DFT results

| crystal | space group | functional | bulk modulus K [GPa] |
|---|---|---|---|
| Ag4Al | #65 | PET-OMat-S (machine-learned potential) | 76 |